First-principles data

At the r²SCAN level, BaPdPt2O6 (space group Cmmm) (on the lattice of SrPdPt2O6) shows a DOS near EF (about ±0.2 eV) of 0.157 states/eV per atom. According to r²SCAN, Sn7Si (space group R3m) has a DOS near EF (about ±0.2 eV) of 0.044 states/eV per atom. At the r2SCAN+SOC level, ruthenium aluminide (space group Cmme) shows a DOS near EF (about ±0.2 eV) of 0.904 states/eV per atom. At the LDA (VWN) level, ordered In0.5Ga0.5P0.5Sb0.5 (space group P3m1) (-1% biaxial strain in the (0001) plane) shows a DOS near EF (about ±0.2 eV) of 0.180 states/eV per atom and a ⟨vF⟩ of 3.454 10⁵ m/s. According to r²SCAN, LaAu2Ga2 (space group I4/mmm) has a DOS near EF (about ±0.2 eV) of 0.497 states/eV per atom. According to HSE06, Ge2SiC (space group Pmm2) (+1.5% biaxial strain in the (001) plane) has a DOS near EF (about ±0.2 eV) of 0.183 states/eV per atom and a ⟨vF⟩ of 9.759 10⁵ m/s. According to r2SCAN+D3(BJ)-ATM, LaRh2B2P (space group I4/mmm) has a DOS near EF (about ±0.2 eV) of 0.087 states/eV per atom. At the r²SCAN level, silver (space group Fm-3m) (+2% uniaxial strain along [110], other dimensions held) shows a DOS near EF (about ±0.2 eV) of 0.261 states/eV per atom, a ⟨vF⟩ of 14.63 10⁵ m/s, an unscreened plasma energy averaged over polarisation directions of 9.273 eV, a direction-averaged ρλ of 8.586 10⁻¹⁶ Ω m², an E_strain of 3.007 meV/atom and a σ_uniaxial (tensile > 0) of 2.839 GPa. Experimentally, unstrained Ag (Fm-3m) has a plasma energy of 9.1 eV (Drude model parameter). According to LDA, Ti3Pt2PdGa2Al (space group Amm2) (remark: doubtful: the average over energy may be far from the value at the Fermi level itself, and can even change the other way) has a DOS near EF (about ±0.2 eV) of 0.649 states/eV per atom. At the LDA level, V2NbMo (space group P4/mmm) shows a DOS near EF (about ±0.2 eV) of 1.311 states/eV per atom and a ⟨vF⟩ of 3.997 10⁵ m/s. According to r²SCAN, Y2Co2RhSn (space group C2/m) (on the lattice of Y2Co2RhGe) has a DOS near EF (about ±0.2 eV) of 0.791 states/eV per atom. At the HSE06 level, Si2CGe (space group P-4m2) (at 2.5 GPa) shows a DOS near EF (about ±0.2 eV) of 0.087 states/eV per atom.